## bare Si(100) showing the p(2×2) buckled-dimer structure, reaction MgCp2 → Mg(C5H5)* + C5H5* (dissociative adsorption), A = 1.18 nm² per surface cell
HSE06-D3(BJ)//r2SCAN+rVV10 results
remark: not checked against measurements
adsorption energy before reaction (negative if bound): -1.27 eV
reaction energy ΔE, separated reactants → product: -1.78 eV
energy of reaction from isolated reactants to product, at the best site identified: -2.30 eV

## hydrogen-terminated Ge(110) surface, reaction AsH3(g) + H* → AsH2* + H2(g) (exchange with a surface group; the two bonds swap partners) at a surface Ge atom, A = 1.36 nm² per surface cell
RPBE//r2SCAN+rVV10 results
remark: not checked against measurements
adsorption energy before reaction (negative if bound): 0.07 eV
reaction energy from separated reactants to separated products: -0.19 eV
energy of reaction from isolated reactants to adsorbed products, before any product desorbs: -0.17 eV
desorption energy of the gaseous product: -0.02 eV

## hydroxylated α-cristobalite SiO<sub>2</sub>(101) surface with a single-silanol density of 4.9 OH/nm², etch step (*O)2SiF2 + HF(g) → (*O)SiF3 + *OH (HF breaking the Si-O back bond, with a neighbouring group of the surface as the proton's relay; once the site has reacted with 1 HF), surface area of 1.63 nm² per cell
r2SCAN+rVV10 results
remark: not checked against measurements
adsorption energy before reaction (negative if bound): -0.63 eV
ΔE<sub>rxn</sub> (separated reactants → product): -0.48 eV

## β-phase Si<sub>3</sub>N<sub>4</sub> (0001) surface functionalized with fluorine at 6.0 atoms/nm² and NH at 6.0 groups/nm², etch step (*N)2(*NH)SiF + HF(g) → (*N)2SiF2···*NH2 (HF adding across the Si-N back bond (to *NH)), simulation cell of 1.50 nm²
HSE06-D3(BJ)//r2SCAN+rVV10 results
remark: not checked against measurements
reactant adsorption energy (negative if bound): -0.19 eV
ΔE (separated reactants → product): 0.32 eV

## Si0.5Ge0.5(100)-(2×1), with one F on each dimer atom, etch step F2(g) → 2 F (together on a further Si), with the surface's Ge-Si and Si-F parted (the first reaction of F2 near the Ge-Si back bond of (*Si)GeF3; once the site has reacted with 2 F2), at a site where one Si atom starts bonded to Si at 2.35, Si at 2.37, Si at 2.37, Ge at 2.38 Å, 1.22 nm² cell
rev-vdW-DF2//r2SCAN+rVV10 results
remark: not checked against measurements; one random arrangement of the alloy
adsorption energy before reaction (negative if bound): -0.10 eV
ΔE<sub>rxn</sub> (separated reactants → product): -6.51 eV

## adsorbate-free Si(001)-2×1 with one C atom on the nearest crystallographically similar top site not bonded to the site, reaction SiH2Cl2(g) → SiHCl2* + H* (dissociative adsorption) at the two atoms of one dimer (bare Si and bare Si), A = 2.36 nm² per surface cell
HSE06-D3(BJ)//r2SCAN+rVV10 results
remark: not checked against measurements
adsorption energy before reaction (negative if bound): -0.61 eV
reaction energy ΔE, separated reactants → product: -2.61 eV

## glassy AlOF, ligand transfer F* + AlCl(CH3)2 → CH3* + AlFCl(CH3), which hands CH3 to a top Al atom (originally bonded to 4 F and 2 O), surface area of 1.39 nm² per cell
ωB97M-V//r2SCAN+rVV10 results
remark: not checked against measurements; one site of one small amorphous model; other bonds change too; the starting site has a lower form
adsorption energy before reaction (negative if bound): -1.76 eV